Computed values

HfO₂ (amorphous, 6.7 surface OH per nm²), F atom (bonded to Mo, and to Hf of the surface) of intact adsorbed MoF6, coverage = 0.84/nm2
functional: r2SCAN ΔSCF on r2SCAN+rVV10 geometries
remark: its lab check passed, but had no case like this; one small patch, and a learned potential made the glass; partly dissociated, with a bond stretched by over 18%; a bond of the surface opens
EB(F 1s) (adsorbate-free surface E_vac = 0, calibrated to one experimental line): 689.10 eV

hexagonal AlN (aluminum nitride) [P6₃mc], wurtzite phase, sheared on the (0001) plane in the [11̄00] direction under 8 GPa constant confining pressure, remaining stresses relaxed, stress and strain measured from the hydrostatically compressed state
functional: DFT (r2SCAN)
shortest Al–N bond length at peak stress among bonds present in the unstrained crystal: 1.84 Å
maximum Al–N bond length at peak stress (bonds as defined in the unstrained crystal): 1.94 Å

gaseous TeH(iPr), name: hydrido(isopropyl)tellurium
functional: ωB97M-V without VV10//ωB97X-D3(BJ)
remark: not checked against measurements
isotropic static electronic polarizability: 12.1 Å³

polar orthorhombic (Pca21) Hf0.5Zr0.5O2 with Y on 6.25% of the cation sites and Ta on 6.25% of the cation sites, stress-free, one quasi-random Hf14Zr14Y2Ta2O64 cell, uniform polarization reversal through the tetragonal structure
functional: DFT (r2SCAN)
remark: the same calculation in r2SCAN+rVV10 missed its lab check; real films switch at far lower fields
intrinsic coercive field from the maximum slope of the switching path, forward: 13.5 MV/cm
intrinsic coercive field for backward switching, from the steepest slope of the energy path: 11.5 MV/cm

one Ir atom on free-standing monolayer 1H-MoTe2 with O in place of one Te of the upper face, where it lands from above
functional: r2SCAN+rVV10
remark: this method missed its lab check
height above the mid-plane of the sheet: 1.80 Å

an isolated pair of neutral Li and Si atoms, lowest electronic state found, relative to the separate atoms
functional: scalar-relativistic Hartree-Fock
remark: not checked against measurements
E_int at R = 0.05 Å: 8694.6 eV
E_int at R = 0.07 Å: 5576.5 eV
E_int at R = 0.1 Å: 3342.4 eV
E_int at R = 0.125 Å: 2356.1 eV
E_int at R = 0.15 Å: 1738.3 eV
E_int at R = 0.2 Å: 1047.1 eV

SiHF₃(ads) → SiHF₂(ads) + F(ads) on the Mo(321) surface
functional: optB88-vdW//rev-vdW-DF2
remark: not checked against measurements
reaction energy with each species adsorbed separately: -2.04 eV

Gd_Hf at the 180° domain wall on (010) in polar orthorhombic HfO₂ (space group Pca2_1), defect at (0, 0, 0) of the nonpolar prototype cell, charge state -1, one per 53 Å² of a Pbca-type wall that reverses the tetragonal pattern and keeps polar-layer registry
functional: r2SCAN+rVV10
minimum bond length at Gd in the minimum-energy configuration at the domain wall: 2.18 Å
QTAIM (Bader) net charge of Gd at its lowest-energy position at the domain wall: 2.20 e
smallest Gd bond length, lower-energy domain: 2.17 Å
Bader charge on Gd in the energetically favored domain: 2.20 e